Computed values

| Formula | Space group | Functional | Result |
|---|---|---|---|
| Zr6TiIn | P4/mmm | DFT-r2SCAN | electrons per atom (filled shells, Zr 4d) 3.1; band centre from the Fermi level (filled shells, Zr 4d) -1.40 eV; electrons per atom (filled shells, Ti 3d) 2.7; band centre from the Fermi level (filled shells, Ti 3d) -1.14 eV; electrons per atom (filled shells, In 5s) 1.1; band centre from the Fermi level (filled shells, In 5s) -6.19 eV |
| H2BOF3·H2O | P21/c | r2SCAN+rVV10 | electrons per atom (filled shells, H 1s) 0.4; band centre from the valence band top (filled shells, H 1s) -6.00 eV; electrons per atom (filled shells, B 2p) 0.8; band centre from the valence band top (filled shells, B 2p) -4.64 eV; electrons per atom (filled shells, O 2p) 4.9; band centre from the valence band top (filled shells, O 2p) -3.19 eV |
| MgN2Cl2 | C2/m | r2SCAN+rVV10 | electrons per atom (filled shells, N 2p) 3.0; band centre from the valence band top (filled shells, N 2p) -3.53 eV; electrons per atom (filled shells, Cl 3p) 5.7; band centre from the valence band top (filled shells, Cl 3p) -1.16 eV |
| RbGaPaBr6 | P-31c | r2SCAN+rVV10 | electrons per atom (filled shells, Rb 4p) 6.0; band centre from the valence band top (filled shells, Rb 4p) -11.26 eV; electrons per atom (filled shells, Ga 4s) 2.0; band centre from the valence band top (filled shells, Ga 4s) -3.92 eV; electrons per atom (filled shells, Ga 4p) 0.9; electrons per atom (filled shells, Pa 6d) 2.2 |
| Ni4Pt5 | I4/mmm | DFT-r2SCAN | electrons per atom (filled shells, Ni 3d) 8.7; band centre from the Fermi level (filled shells, Ni 3d) -2.15 eV; electrons per atom (filled shells, Pt 5d) 9.0; band centre from the Fermi level (filled shells, Pt 5d) -3.67 eV |
| ScZrZn2 | Cmcm | DFT-r2SCAN | electrons per atom (filled shells, Sc 3d) 2.1; band centre from the Fermi level (filled shells, Sc 3d) -1.54 eV; electrons per atom (filled shells, Zr 4d) 3.6; band centre from the Fermi level (filled shells, Zr 4d) -1.59 eV; electrons per atom (filled shells, Zn 3d) 9.9; band centre from the Fermi level (filled shells, Zn 3d) -7.19 eV |
| FeTaNbO6 | P42nm | r2SCAN+U | electrons per atom (filled shells, O 2p) 4.9; band centre from the valence band top (filled shells, O 2p) -3.97 eV |
| Hf4NiPd | P4/mcc | DFT-r2SCAN | electrons per atom (filled shells, Hf 5d) 3.0; band centre from the Fermi level (filled shells, Hf 5d) -1.72 eV; electrons per atom (filled shells, Ni 3d) 8.8; band centre from the Fermi level (filled shells, Ni 3d) -2.55 eV; electrons per atom (filled shells, Pd 4d) 9.2; band centre from the Fermi level (filled shells, Pd 4d) -4.17 eV |
| Mn2Cr13S20 | P-1 | DFT-r2SCAN | electrons per atom (filled shells, Mn 3d) 5.3; band centre from the Fermi level (filled shells, Mn 3d) -3.80 eV; electrons per atom (filled shells, Cr 3d) 4.7; band centre from the Fermi level (filled shells, Cr 3d) -3.12 eV; electrons per atom (filled shells, S 3p) 4.7; band centre from the Fermi level (filled shells, S 3p) -4.30 eV |
| LaTiO3 | R-3c | r2SCAN+U | electrons per atom (filled shells, La 5d) 1.2; band centre from the valence band top (filled shells, La 5d) -5.33 eV; electrons per atom (filled shells, La 4f) 0.2; band centre from the valence band top (filled shells, La 4f) -4.20 eV; electrons per atom (filled shells, Ti 3d) 2.1; band centre from the valence band top (filled shells, Ti 3d) -3.64 eV |
| Ba2ThS4 | Pbam | r2SCAN+rVV10 | electrons per atom (filled shells, Ba 5p) 6.0; band centre from the valence band top (filled shells, Ba 5p) -11.57 eV; electrons per atom (filled shells, Th 6d) 2.2; electrons per atom (filled shells, Th 5f) 0.6; band centre from the valence band top (filled shells, Th 5f) -0.71 eV; electrons per atom (filled shells, S 3p) 5.1 |
| Ta5NbW4 | P4/mmm | DFT-r2SCAN | electrons per atom (filled shells, Ta 5d) 4.0; band centre from the Fermi level (filled shells, Ta 5d) -2.04 eV; electrons per atom (filled shells, Nb 4d) 4.3; band centre from the Fermi level (filled shells, Nb 4d) -1.70 eV; electrons per atom (filled shells, W 5d) 5.0; band centre from the Fermi level (filled shells, W 5d) -2.03 eV |